Calculated properties

Compound & Method & Remark & Single-path hopping rate in the most favourable direction at 25 °C [s⁻¹] & Single-path hopping rate in the most favourable direction at 100 °C [s⁻¹] & Single-path hopping rate in the most favourable direction at 250 °C [s⁻¹] & Single-path hopping rate in the most favourable direction at 400 °C [s⁻¹] \\
\hline
a single Re adatom on W(211) & transition-state theory on PBEsol & the same calculation in r2SCAN+rVV10 missed its lab check on barriers & 0.00067 & 0.87 & 3100 & 290000 \\